LaNdMn2As2Te2 (space group P21/m, no. 11) / r²SCAN+rVV10 / D_calc: 6.15 g/cc / ΔE vs. competing phases: 9 meV per atom
Fe3O4 (space group R-3, no. 148) / r²SCAN+U / D_calc: 3.95 g/cc / ΔE vs. competing phases: 78 meV per atom; vs expt.: Fe3O4 (inverse spinel, Fd-3m): density 5.2 g/cm³